[LAK on r²SCAN geometries] amorphous GaZnO_x (Ga/Zn = 1/1), O atom (bonded to 2 Ga and 2 Zn at 1.85 to 2.36 Å), undefected host, quenched structure no. 4 (remark: such values missed their lab check; a learned potential made the glass): oxygen-17 quadrupolar coupling C_Q = 3.37 MHz
[r²SCAN with semicore states] amorphous GaZnO_x (Ga/Zn = 2/1), O atom (bonded to 3 Ga at 1.88 to 1.90 Å), undefected host, quenched structure no. 4 (remark: such values missed their lab check; a learned potential made the glass): oxygen-17 quadrupolar coupling C_Q = 6.01 MHz
[r²SCAN with semicore states] amorphous multicomponent oxide with In, Ga and Zn cations in a mole ratio of 2:3:1, O atom (bonded to 1 In, 2 Ga and 1 Zn at 1.94 to 2.30 Å), undefected host, quenched structure no. 6 (remark: such values missed their lab check; a learned potential made the glass): oxygen-17 quadrupolar coupling C_Q = 2.59 MHz
[LAK on r²SCAN geometries] amorphous In-Ga-Zn oxide (In:Ga:Zn = 1:1:4), O atom (bonded to 1 Ga and 3 Zn at 1.86 to 2.10 Å), defect-free, quenched sample 5 (remark: such values missed their lab check; a learned potential made the glass): oxygen-17 quadrupolar coupling C_Q = 4.00 MHz
[r²SCAN with semicore states] amorphous InGaO_x (In/Ga = 3/1), O atom (bonded to 3 Ga at 1.85 to 2.06 Å), undefected host, quenched structure no. 8 (remark: such values missed their lab check; a learned potential made the glass): oxygen-17 quadrupolar coupling C_Q = 5.05 MHz
[HSE06 on r²SCAN geometries] amorphous multicomponent oxide with In, Ga and Zn cations in a mole ratio of 1:4:1, O atom (bonded to 1 In and 2 Ga; 3.74 Å from the defect) at an O vacancy holding one H (charge +1; as H on metal; the missing O was bonded to 1 In and 2 Ga; nearest metals Ga at 2.1 Å, In at 2.5 Å, Ga at 2.6 Å, Ga at 3.2 Å and Ga at 3.4 Å) (remark: such values missed their lab check; a learned potential made the glass): oxygen-17 quadrupolar coupling C_Q = 5.89 MHz
[DFT-r2SCAN] amorphous InGaO_x (In/Ga = 1/2), O atom (bonded to 1 In and 2 Ga; 2.60 Å from the defect) at an O vacancy (charge +2; the missing O was bonded to 3 Ga; nearest metals Ga at 2.0 Å, Ga at 2.1 Å, Ga at 2.2 Å, In at 3.2 Å and Ga at 3.7 Å) (remark: such values missed their lab check; a learned potential made the glass; includes a lasting rearrangement of the glass): oxygen-17 quadrupolar coupling C_Q = 5.47 MHz, η (EFG) = 0.82
[r²SCAN with semicore states] amorphous In-Ga-Zn oxide (In:Ga:Zn = 1:3:6), O atom (bonded to 1 Ga and 2 Zn at 1.84 to 1.94 Å), defect-free, quenched sample 7 (remark: such values missed their lab check; a learned potential made the glass): oxygen-17 quadrupolar coupling C_Q = 3.17 MHz
[DFT-r2SCAN] amorphous In-Ga oxide (In:Ga = 1:5), O atom (bonded to 3 Ga; 2.89 Å from the defect) at an O vacancy (charge 0; the missing O was bonded to 1 In and 2 Ga; nearest metals Ga at 1.3 Å, Ga at 1.8 Å, In at 2.4 Å, Ga at 3.3 Å and Ga at 3.6 Å) (remark: such values missed their lab check; a learned potential made the glass): oxygen-17 quadrupolar coupling C_Q = 4.44 MHz, η (EFG) = 0.08
[LAK on r²SCAN geometries] amorphous multicomponent oxide with In, Ga and Zn cations in a mole ratio of 5:1:6, O atom (neighbours Ga at 1.82 Å (which has 4 O), In at 2.07 Å (5 O), In at 2.13 Å (5 O); 3.49 Å from the defect) at an O vacancy holding one H (charge +1; as H on metal; the missing O was bonded to 2 In and 2 Zn; nearest metals Zn at 1.7 Å, In at 2.0 Å, In at 2.6 Å, Zn at 2.8 Å and Zn at 3.0 Å) (remark: such values missed their lab check; a learned potential made the glass): oxygen-17 quadrupolar coupling C_Q = 3.16 MHz, η (EFG) = 0.82
[r²SCAN with semicore states] amorphous multicomponent oxide with In, Ga and Zn cations in a mole ratio of 2:1:2, O atom (bonded to 1 In, 1 Ga and 1 Zn at 1.79 to 2.14 Å), undefected host, quenched structure no. 7 (remark: such values missed their lab check; a learned potential made the glass; the sign means little, as η is near 1): oxygen-17 quadrupolar coupling C_Q = 4.19 MHz
[LAK on r²SCAN geometries] amorphous In-Zn oxide (In:Zn = 1:1), O atom (bonded to 4 In; 1.92 Å from the defect) at an O vacancy (charge +2; the missing O was bonded to 3 In and 1 Zn; nearest metals In at 2.0 Å, Zn at 2.2 Å, In at 2.4 Å, In at 2.5 Å and In at 3.5 Å) (remark: such values missed their lab check; a learned potential made the glass): oxygen-17 quadrupolar coupling C_Q = -2.61 MHz
[LAK on r²SCAN geometries] amorphous In-Zn oxide (In:Zn = 1:2), O atom (bonded to 2 In and 2 Zn; to 2 In and 3 Zn without the defect; 2.90 Å from the defect) at interstitial H (charge +1; as a hydroxyl; nearest metals Zn at 2.5 Å, Zn at 2.6 Å, Zn at 2.6 Å, Zn at 2.7 Å and Zn at 2.9 Å) (remark: such values missed their lab check; a learned potential made the glass): oxygen-17 quadrupolar coupling C_Q = -2.11 MHz
[LAK on r²SCAN geometries] amorphous InZnO_x (In/Zn = 1/3), O atom (bonded to 1 In and 3 Zn; 3.37 Å from the defect) at an O vacancy (charge +2; the missing O was bonded to 2 In and 1 Zn; nearest metals In at 2.4 Å, In at 2.4 Å, Zn at 2.7 Å, Zn at 3.0 Å and Zn at 3.4 Å) (remark: such values missed their lab check; a learned potential made the glass): oxygen-17 quadrupolar coupling C_Q = 3.09 MHz
[r²SCAN with semicore states] amorphous InZnO_x (In/Zn = 2/1), O atom (bonded to 2 In and 2 Zn at 1.97 to 2.17 Å), undefected host, quenched structure no. 5 (remark: such values missed their lab check; a learned potential made the glass): oxygen-17 quadrupolar coupling C_Q = -0.99 MHz
[LAK on r²SCAN geometries] amorphous InGaO_x (In/Ga = 2/1), O atom (bonded to 3 In and 1 Ga at 2.12 to 2.34 Å), undefected host, quenched structure no. 3 (remark: such values missed their lab check; a learned potential made the glass): oxygen-17 quadrupolar coupling C_Q = -1.15 MHz
[HSE06 on r²SCAN geometries] amorphous GaZnO_x (Ga/Zn = 5/1), O atom (of a hydroxyl; neighbours Ga at 2.08 Å (which has 6 O), Zn at 2.08 Å (3 O), Ga at 2.18 Å (5 O); H at 0.997 Å; 1.0 Å from the defect) at interstitial H (charge -1; as a hydroxyl; nearest metals Zn at 2.2 Å, Ga at 2.6 Å, Ga at 2.7 Å, Ga at 2.8 Å and Ga at 2.9 Å) (remark: such values missed their lab check; a learned potential made the glass; metals trap two of the electrons; includes a lasting rearrangement of the glass): oxygen-17 quadrupolar coupling C_Q = -4.39 MHz, η (EFG) = 0.35
[LAK on r²SCAN geometries] amorphous InZnO_x (In/Zn = 5/1), O atom (bonded to 4 In; 3.06 Å from the defect) at an O vacancy (charge +2; the missing O was bonded to 3 In; nearest metals In at 2.3 Å, In at 2.4 Å, In at 2.4 Å, In at 3.2 Å and In at 3.5 Å) (remark: such values missed their lab check; a learned potential made the glass): oxygen-17 quadrupolar coupling C_Q = -1.07 MHz
[LAK on r²SCAN geometries] a-InGaZnO4, O atom (neighbours Zn at 1.95 Å (which has 4 O), Zn at 1.98 Å (3 O), In at 2.08 Å (5 O), Zn at 2.23 Å (5 O); 2.74 Å from the defect) at an O vacancy with one H 4.2 Å away (charge -1; as H on metal; the missing O was bonded to 2 In, 1 Ga and 1 Zn; the metals nearest to the vacant site are In at 1.6 Å, In at 2.0 Å, Zn at 2.2 Å, Ga at 3.3 Å and Ga at 3.4 Å) (remark: such values missed their lab check; a learned potential made the glass; metals trap two of the electrons, and in HSE06 such forms are almost never as stable as charge +1): oxygen-17 quadrupolar coupling C_Q = 2.17 MHz, η (EFG) = 0.53
[DFT-r2SCAN] amorphous multicomponent oxide with In, Ga and Zn cations in a mole ratio of 4:1:1, O atom (bonded to 4 In; to 2 In and 1 Ga without the defect; 1.73 Å from the defect) at an O vacancy (charge +2; the missing O was bonded to 4 In; nearest metals In at 2.0 Å, In at 2.3 Å, In at 2.5 Å, In at 2.6 Å and In at 3.1 Å) (remark: such values missed their lab check; a learned potential made the glass; includes a lasting rearrangement of the glass): oxygen-17 quadrupolar coupling C_Q = 3.72 MHz, η (EFG) = 0.34
[DFT-r2SCAN] amorphous multicomponent oxide with In, Ga and Zn cations in a mole ratio of 4:2:3, O atom (bonded to 3 In; 3.41 Å from the defect) at an O vacancy (charge 0; the missing O was bonded to 2 In and 2 Zn; nearest metals Zn at 1.8 Å, In at 1.9 Å, Zn at 2.1 Å, In at 2.4 Å and Ga at 3.4 Å) (remark: such values missed their lab check; a learned potential made the glass): oxygen-17 quadrupolar coupling C_Q = 5.27 MHz, η (EFG) = 0.30
[LAK on r²SCAN geometries] amorphous multicomponent oxide with In, Ga and Zn cations in a mole ratio of 3:2:1, O atom (bonded to 3 In and 1 Ga at 1.89 to 2.50 Å), undefected host, quenched structure no. 6 (remark: such values missed their lab check; a learned potential made the glass; the sign means little, as η is near 1): oxygen-17 quadrupolar coupling C_Q = 2.66 MHz
[LAK on r²SCAN geometries] amorphous multicomponent oxide with In, Ga and Zn cations in a mole ratio of 5:1:3, O atom (bonded to 1 In and 2 Zn at 1.90 to 2.00 Å), undefected host, quenched structure no. 6 (remark: such values missed their lab check; a learned potential made the glass): oxygen-17 quadrupolar coupling C_Q = 3.79 MHz
[LAK on r²SCAN geometries] amorphous multicomponent oxide with In, Ga and Zn cations in a mole ratio of 1:2:1, O atom (bonded to 1 In, 2 Ga and 1 Zn at 1.84 to 2.33 Å), undefected host, quenched structure no. 8 (remark: such values missed their lab check; a learned potential made the glass): oxygen-17 quadrupolar coupling C_Q = -3.31 MHz
[HSE06 on r²SCAN geometries] amorphous In-Ga-Zn oxide (In:Ga:Zn = 1:3:2), O atom (bonded to 1 In and 2 Ga; 3.77 Å from the defect) at an O vacancy holding one H (charge -1; as H on metal; the missing O was bonded to 2 Ga and 1 Zn; nearest metals Ga at 1.5 Å, Ga at 1.6 Å, Zn at 2.0 Å, Ga at 3.5 Å and Zn at 3.5 Å) (remark: such values missed their lab check; a learned potential made the glass; metals trap two of the electrons, and in HSE06 such forms are almost never as stable as charge +1): oxygen-17 quadrupolar coupling C_Q = 5.23 MHz
[HSE06 on r²SCAN geometries] amorphous multicomponent oxide with In, Ga and Zn cations in a mole ratio of 3:1:1, O atom (bonded to 3 In and 1 Ga; to 2 In and 1 Ga without the defect; 1.89 Å from the defect) at an O vacancy holding one H (charge -1; as H on metal; the missing O was bonded to 2 In and 1 Ga; nearest metals In at 2.0 Å, Ga at 2.2 Å, In at 2.3 Å, In at 3.4 Å and Ga at 3.6 Å) (remark: such values missed their lab check; a learned potential made the glass; metals trap two of the electrons, and in HSE06 such forms are almost never as stable as charge +1): oxygen-17 quadrupolar coupling C_Q = -3.29 MHz
[LAK on r²SCAN geometries] amorphous InZnO_x (In/Zn = 1/5), O atom (bonded to 4 Zn at 1.94 to 2.00 Å) (the highest in coupling of 3 such), undefected host, quenched structure no. 3 (remark: such values missed their lab check; a learned potential made the glass): oxygen-17 quadrupolar coupling C_Q = 2.73 MHz
[HSE06 on r²SCAN geometries] a-In2O3, O atom (bonded to 3 In; 2.93 Å from the defect) at an O vacancy with one H 2.1 Å away (charge -1; as H on metal; the missing O was bonded to 3 In; the metals nearest to the vacant site are In at 1.6 Å, In at 1.8 Å, In at 2.1 Å, In at 3.6 Å and In at 3.8 Å) (remark: such values missed their lab check; a learned potential made the glass; it may ionize in a larger cell; metals trap two of the electrons, and in HSE06 such forms are almost never as stable as charge +1): oxygen-17 quadrupolar coupling C_Q = 4.91 MHz
[LAK on r²SCAN geometries] amorphous GaZnO_x (Ga/Zn = 1/2), O atom (bonded to 1 Ga and 2 Zn; 3.24 Å from the defect) at an O vacancy holding one H (charge -1; as H on metal; the missing O was bonded to 1 Ga and 2 Zn; nearest metals Zn at 1.3 Å, Zn at 2.0 Å, Ga at 2.7 Å, Ga at 3.2 Å and Ga at 3.4 Å) (remark: such values missed their lab check; a learned potential made the glass; metals trap two of the electrons, and in HSE06 such forms are almost never as stable as charge +1; the sign means little, as η is near 1): oxygen-17 quadrupolar coupling C_Q = 4.38 MHz
[DFT-r2SCAN] a-Ga2O3, O atom (bonded to 3 Ga; 2.76 Å from the defect) at an O vacancy holding two H (charge 0; as two H on metals; the missing O was bonded to 3 Ga; nearest metals Ga at 1.9 Å, Ga at 2.2 Å, Ga at 2.6 Å, Ga at 2.7 Å and Ga at 2.9 Å) (remark: such values missed their lab check; a learned potential made the glass): oxygen-17 quadrupolar coupling C_Q = 5.36 MHz, η (EFG) = 0.52
[r²SCAN with semicore states] amorphous GaZnO_x (Ga/Zn = 1/5), O atom (bonded to 4 Zn at 1.91 to 2.05 Å) (the higher in coupling of 2 such), undefected host, quenched structure no. 6 (remark: such values missed their lab check; a learned potential made the glass): oxygen-17 quadrupolar coupling C_Q = 3.07 MHz